Simulation summary

Formula; System; Functional; Remark; Optical (vertical) transition level ε_opt(+1→0) above the valence band edge of Si [eV]; Ionic relaxation energy in charge state 0 after a vertical transition from charge state +1 [eV]; ΔQ = (Σ m_i ΔR_i²)^½ between charge states +1 and 0 [amu^½ Å]
SiO2/Si(111) interface with a nearby oxygen vacancy; within a-SiO2, 2.4 Å beyond interface 1, first shell of 2 Si; HSE06; "one site in one model; one charge is only metastable; the carrier is trapped on other atoms nearby; its rebonding leaves an atom further out short of a bond; this method missed its lab check; includes rebonding"; 1.11; 1.85; 19.2